At the r2SCAN level, Cd incorporated on the C sublattice in 3C-SiC shows a Cd–Si nearest-neighbour bond length for charge +4 of 2.39 Å, a Cd dopant offset from the lattice site at q = +4 of 0.01 Å, a Cd–Si nearest-neighbour bond length for charge +3 of 2.36 Å and a Cd dopant offset from the lattice site at q = +3 of 0.31 Å.
At the r²SCAN + Landauer transport level, the asymmetric 70° grain boundary (1 -1 0)/(5 -1 -12) in C11b WSi2 (remark: this method missed its lab check on pure metals' clean boundaries; sensitive to the cell, as the crystal has few channels) shows a resistance–area product (RA) of 12.2 fΩ m², a mean electron reflection probability for incidence from the (1 -1 0) grain of 60.3 %, a mean electron reflection probability for incidence from the (5 -1 -12) grain of 66.7 % and a Landauer conductance per unit area of 0.05196 ×10¹⁵ S/m².